Calculations on ordered BeMg2.5Zn0.5S4 [C2, no. 5] with hybrid DFT (HSE06) yield an energy of formation of -1.34 eV per atom.
Calculations on Hf4Zr3Ti3CuRh [R3m, no. 160] with DFT (PBEsol) yield an energy of formation of -0.10 eV per atom.
Calculations on ordered Ga0.2Al0.8As0.2Sb0.8 [R3m, no. 160] with vdW-DF-cx (remark: doubtful: it includes the strain energy of another functional's geometry) yield an energy of formation of -0.14 eV per atom.
Calculations on HgZnS2 [Pmc21] with SevenNet-l3i5 (machine-learned potential) yield an energy of formation of -0.46 eV per atom.
Calculations on ordered Cd2Zr0.75Ti0.25O4 [P2, no. 3] with DFT-LDA (remark: doubtful: it includes the strain energy of another functional's geometry) yield an energy of formation of -2.25 eV per atom.
Calculations on ordered RbAl0.25In0.75BiH [P3m1, no. 156] with DFT (r2SCAN) yield an energy of formation of -0.35 eV per atom.
With optB88-vdW, we obtain for In2SnSe3 [P21/m] an energy of formation of -0.42 eV per atom.
With SevenNet-0 (machine-learned potential), we obtain for Co5Pd3 [Amm2] an energy of formation of 0.07 eV per atom.
With DFT (PBEsol), we obtain for VW3Rh8 [C2/m] (remark: doubtful: it relaxed to a cell whose proportions differ from the given one's by over 8%) an energy of formation of -0.20 eV per atom.
Calculations on ZrNiZn3 [P21/m, no. 11] with DFT (PBEsol) yield an energy of formation of -0.27 eV per atom.
Calculations on Ti2Ta3Si4 [P21/c, no. 14] with DFT (r2SCAN) yield an energy of formation of -0.69 eV per atom.
Calculations on CsAuC2 [P4/mmm, no. 123] with hybrid DFT (HSE06) yield an energy of formation of 0.14 eV per atom.
With DFT-LDA, we obtain for Ga5N2P3 [Imm2, no. 44] (remark: doubtful: it includes the strain energy of another functional's geometry) an energy of formation of -0.40 eV per atom.
With PET-OMat-S (machine-learned potential), we obtain for FeIr2Rh [I-4m2] an energy of formation of -0.07 eV per atom.
With hybrid DFT (HSE06), we obtain for Al2AsN [Cm, no. 8] (remark: doubtful: it includes the strain energy of another functional's geometry) an energy of formation of -0.83 eV per atom.
Calculations on V3CrMoAl [I4/mmm] with DFT (PBEsol) yield an energy of formation of -0.12 eV per atom.
Calculations on Ti4TaV3N4 [I4mm] with DFT (r2SCAN) yield an energy of formation of -1.32 eV per atom.
Calculations on Ni7PdSe8 [P-3m1, no. 164] with DFT (PBEsol) yield an energy of formation of -0.29 eV per atom.
Calculations on HfTiPt3Ni3 [Fmmm, no. 69] with DFT (PBEsol) yield an energy of formation of -0.79 eV per atom.
Calculations on InGa5TeSe3S2 [Cm, no. 8] with rev-vdW-DF2 yield an energy of formation of -0.54 eV per atom.
With DFT (PBEsol), we obtain for Ti4RuPd [P4/mmm, no. 123] an energy of formation of -0.50 eV per atom.
Calculations on ZrV5Ir2 [P-4m2, no. 115] with DFT (PBEsol) yield an energy of formation of -0.40 eV per atom.
Calculations on B6Sb [R-3m, no. 166] with DFT (r2SCAN) (remark: doubtful: it includes the strain energy of another functional's geometry) yield an energy of formation of 0.00 eV per atom.
With hybrid DFT (HSE06), we obtain for Cu3Nb2O8 [P-1] (remark: not the ground state) an energy of formation of -1.81 eV per atom.
Calculations on CoNi2Cu2 [P-3m1, no. 164] with r²SCAN+rVV10 (remark: doubtful: it includes the strain energy of another functional's geometry) yield an energy of formation of 0.02 eV per atom.
Calculations on ordered Sn0.125Ge0.6875Si0.1875 [Pm, no. 6] with hybrid DFT (HSE06) yield an energy of formation of 0.05 eV per atom.
With DFT-LDA, we obtain for H3InNF3 [Aem2, no. 39] (remark: doubtful: it includes the strain energy of another functional's geometry) an energy of formation of -1.72 eV per atom.
Calculations on La5Ga2 [C2/c, no. 15] with DFT (r2SCAN) yield an energy of formation of -0.39 eV per atom.
With DFT (r2SCAN), we obtain for Zr4MnRh3 [P4/mmm, no. 123] an energy of formation of -0.62 eV per atom.
With SevenNet-0 (machine-learned potential), we obtain for Zr2O2TeS [Cm, no. 8] (remark: doubtful: it includes the strain energy of another functional's geometry) an energy of formation of -2.12 eV per atom.
Calculations on MgLaIrSi2 [I-4m2, no. 119] with MACE-MPA-0 (machine-learned potential) yield an energy of formation of -0.74 eV per atom.
Calculations on Fe3Si4 [C2/m, no. 12] with DFT (PBEsol) yield an energy of formation of -0.33 eV per atom.